DFT results

formula  system  theory  remark  +1/-1 CTL relative to the In₀.₅Ga₀.₅As VBM [eV]
vacancy on an O site with H incorporated, near the interface of Al₂O₃ on In₀.₅Ga₀.₅As(001) with As termination  a-Al₂O₃ region, 2.8 Å from interface 1 (top face of As-terminated In₀.₅Ga₀.₅As(001) facing Al₂O₃)  r²SCAN  one site in one model; one charge is only metastable; the glass itself may hold the carrier; includes a wider rearrangement of the stack; the same calculation in HSE06 missed its lab check  0.49